DFT results

With PW91, we obtain for the (110) surface of rock-salt ZrC (Fm-3m) (9.9 Å film) (remark: doubtful: it includes the strain energy of another functional's geometry) a surface energy of 3.4 J/m2. In the lab, ZrC (Fm-3m) shows a mean surface energy of 0.9 J/m².
With PBE+D3, we obtain for a neutral As vacancy in GaAl2PAs2 (Imm2) (30-atom cell) (remark: doubtful: the moment doesn't fit the electron count, so bands are partly filled on this k-mesh) a calculated widest gap near the Fermi level of 0.667 eV and a calculated gap between filled and empty levels of 0.000 eV.